{"formula": "orthorhombic InGaN2(100) [wurtzite (11-20)] on cubic zinc sulfide (110)", "xc": "r2SCAN+rVV10", "work of separation W_sep [J/m²]": 0.83, "shortest nearest-neighbour distance across the interface [Å]": 1.93, "interface dipole [eV]": -1.30}